Calculations on Na2CdSnSe3S [P1] with DSH yield a calculated bandgap energy of 3.23 eV. With HSE06 hybrid DFT, we obtain for body-centered cubic Na (biaxially strained by -2.25% in the (111) plane) an electronic density of states near the Fermi level (within about 0.2 eV) of 0.399 states/eV per atom and a mean Fermi speed of 12.27 10⁵ m/s. With r2SCAN+SOC, we obtain for InSr<sub>4</sub>Zn [P4/mmm, No. 123] a volume of 39.1 Å^3/atom. Calculations on AuRh<sub>5</sub> [P4/mmm, No. 123] (same cell size and shape as Pt<sub>5</sub>Au) with DFT (PBEsol) yield a lowest q = 0 optical phonon frequency ν<sub>opt</sub> (minus sign if imaginary) of 61.04 cm-1. Calculations on As<sub>2</sub>Ga<sub>3</sub>InSb<sub>2</sub> [R3m, No. 160] with DFT-LDA yield a volume of 26.4 Å^3/atom. With DFT (PBEsol), we obtain for CoCuGa<sub>2</sub>Ni [P3m1, No. 156] a volume of 12.9 Å^3/atom. With r2SCAN meta-GGA, we obtain for CNTaV [P31m, No. 157] a room-temperature resistivity of 81.7 μΩ·cm. With DFT-LDA, we obtain for GaNaSe<sub>2</sub> [I-42d, No. 122] (remark: without LO-TO splitting) a highest optical phonon frequency at Γ of 265 cm-1. Calculations on MgTi2Pt2 [Immm] (on the lattice of MgSc2Pt2) with WC yield an electronic density of states near the Fermi level (within about 0.2 eV) of 1.073 states/eV per atom, an electron spin polarization in an energy window around E<sub>F</sub> of 21.28 % and a highest spin magnetic moment among all atomic sites of 0.388 μB. With r2SCAN+rVV10, we obtain for La<sub>2</sub>LuNi<sub>2</sub> [Cmmm, No. 65] a volume of 23.8 Å^3/atom. Calculations on Al5C3N [P63mc] (+2% biaxial strain in the (0001) plane, other dimensions held) with PET-MAD-S 1.6+D3(BJ) (machine-learned potential) yield a strain energy per atom of 11.46 meV/atom and an average in-plane normal stress (+ tensile, − compressive) of 7.939 GPa. Calculations on SrTe [P6<sub>3</sub>/mmc, No. 194] (1.5 GPa) with optB88-vdW (remark: without LO-TO splitting) yield a highest optical phonon frequency at Γ of 173 cm-1. Calculations on AgAlPdPt [P4mm, No. 99] with DFT (PBEsol) yield a product of resistivity and electron mean free path, averaged over directions of 11.30 10⁻¹⁶ Ω m², a bulk resistivity × MFP, basal plane of 13.21 10⁻¹⁶ Ω m², a product of resistivity and electron mean free path along the c direction of 8.768 10⁻¹⁶ Ω m², a Poisson's ratio from the Hill-averaged bulk and shear moduli of 0.338, a polycrystalline longitudinal elastic wave velocity v<sub>l</sub> of 4.586 km/s and a v<sub>t</sub> (polycrystal) of 2.266 km/s. Calculations on Hf<sub>2</sub>N<sub>6</sub>Ti<sub>3</sub>Zr [C2/m, No. 12] (12 GPa) with r2SCAN+rVV10 yield a volume of 10.2 Å^3/atom. With HSE06 hybrid DFT, we obtain for AlCaGa<sub>3</sub>O<sub>7</sub> [P1, No. 1] (+2% [010] uniaxial strain) a calculated bandgap energy of 4.75 eV. Calculations on TeSe2 [Cmmm] with r2SCAN meta-GGA (remark: doubtful: it includes the strain energy of another functional's geometry) yield a relative energy vs. the C2 polymorph of 94.28 meV/atom.